According to r²SCAN+D3(BJ), a sheet of Hf2TaSe6 (space group R-3) (1 layer) has an average distance from each atom to its closest neighbor of 2.621 Å, a vertical height h between the lowest and highest atoms of 3.178 Å and a lattice parameter a of 6.340 Å. At the r2SCAN level, the (010) surface of In2GaSb3 (space group Imm2) (6.8 Å film) shows an average distance from each atom to its closest neighbor of 2.748 Å, a separation of the film's two opposite outermost atomic planes of 4.913 Å and a shortest interatomic distance d_min of 2.705 Å. According to HSE06, a Bi2O2Se(001) slab (space group C2/c, No. 15) (film thickness 11.5 Å) has an average distance from each atom to its closest neighbor of 2.231 Å, a separation of the film's two opposite outermost atomic planes of 10.87 Å and a shortest interatomic distance d_min of 2.067 Å. At the PBEsol level, a (101) slab of IrTa (~11 Å slab cut parallel to {210} of the cubic parent structure, with Rh occupying the outermost Ir sites) shows an average distance from each atom to its closest neighbor of 2.690 Å, a vertical height h between the lowest and highest atoms of 9.324 Å and a separation between a replacement atom and the closest atom in the rest of the thin film of 2.644 Å. At the PBEsol level, a CeIr2Sn2(100) slab (space group P4/nmm, No. 129) (film thickness 6.6 Å) shows an average distance from each atom to its closest neighbor of 2.671 Å, a separation of the film's two opposite outermost atomic planes of 5.007 Å and a shortest interatomic distance d_min of 2.504 Å. According to PBEsol, a (001) slab of Ag4Cu (~9 Å slab cut parallel to {111} of the cubic parent structure, with Zn occupying the outermost Ag sites) has an average distance from each atom to its closest neighbor of 2.610 Å, a vertical height h between the lowest and highest atoms of 6.751 Å and a separation between a replacement atom and the closest atom in the rest of the thin film of 2.545 Å. According to PBEsol, a Cr2Rh3Zn(110) slab (space group P4/mmm, No. 123) (film thickness 4.2 Å) has an average distance from each atom to its closest neighbor of 2.472 Å, a separation of the film's two opposite outermost atomic planes of 2.436 Å and a shortest interatomic distance d_min of 2.420 Å. According to r2SCAN, the (100) surface of ScHfIr2 (space group I4/mmm) (6.6 Å film) has an average distance from each atom to its closest neighbor of 2.745 Å, a separation of the film's two opposite outermost atomic planes of 4.796 Å and a shortest interatomic distance d_min of 2.666 Å. According to PBEsol, a BaMg3(0001) slab (space group P6_3/mmc, No. 194) (film thickness 5.4 Å) has an average distance from each atom to its closest neighbor of 3.209 Å, a separation of the film's two opposite outermost atomic planes of 3.255 Å and a shortest interatomic distance d_min of 3.110 Å. According to PBEsol, an Au2MgMn(110) slab (space group P4/mmm, No. 123) (film thickness 4.5 Å) has an average distance from each atom to its closest neighbor of 2.689 Å, a separation of the film's two opposite outermost atomic planes of 2.619 Å and a shortest interatomic distance d_min of 2.656 Å. According to r²SCAN+D3(BJ), a two-dimensional crystal of Mn2NbS6 (space group C2/m, No. 12) (1 monolayer) has an average distance from each atom to its closest neighbor of 2.348 Å, a vertical height h between the lowest and highest atoms of 2.970 Å, a lattice parameter a of 3.345 Å and a cell parameter along the b axis of 17.24 Å. At the r2SCAN level, an AlGaPtSc(010) slab (space group Cmc2_1, No. 36) (film thickness 9.7 Å) shows an average distance from each atom to its closest neighbor of 2.599 Å, a separation of the film's two opposite outermost atomic planes of 7.788 Å and a shortest interatomic distance d_min of 2.522 Å.